Formula; Case; Method; Remark; ¹⁷O quadrupolar coupling constant C_Q [MHz]
a-InGaZnO4 (cooling rate 3 K/ps); O atom (bonded to 2 Ga and 2 Zn at 1.87 to 2.13 Å), defect-free, quenched sample 2; LAK on r²SCAN geometries; "such values missed their lab check; a learned potential made the glass"; -2.81